Computed values

TiMoS4 (space group Pm) by GFN1-xTB (tight binding) (remark: without LO-TO splitting) -> highest Γ-point phonon frequency 366 cm^-1
VSe2 (space group P-3m1), on the lattice of HfSe2 by PBE+D3(BJ) -> magnetic moment 0.36 μ_B/atom
La2ZnSiO6 (space group P4/mmm) by DFT (PBEsol) (remark: doubtful) -> direction-averaged hole mass mh (harmonic mean) 0.650 m0
Ga5AlN6 (space group P3m1), -1.2% biaxial strain in the (10-10) plane by r2SCAN meta-GGA (remark: without LO-TO splitting) -> highest Γ-point phonon frequency 814 cm^-1